Formula & Symmetry & System & Functional & Remark & Result \\
\hline
zinc-blende GaAs & F-43m & Si on Ga's site next to a vacancy of Ga, charge 0, spin 1, about C1 symmetry, nucleus: As with 1 Si at 2.36 Å and 2 Ga at 2.46 to 2.48 Å, 3.9 Å from the atom with the most spin & r2SCAN on HSE06 geometries & the ground state is unsure; the sign means little, as η is near 1 & ⁷⁵As NQCC 70.5 MHz \\
wurtzite GaN & P63mc & As on N's site next to Mn on Ga's site, charge +2, spin 1, about C3v symmetry, nucleus: As with 1 Mn at 2.23 Å and 3 Ga at 2.32 Å, part of the defect, 2.23 Å from the atom with the most spin & PBEsol on HSE06 geometries & - & ⁷⁵As NQCC 105 MHz; spin-up minus spin-down electron count in the atom's Voronoi cell -0.022 electrons \\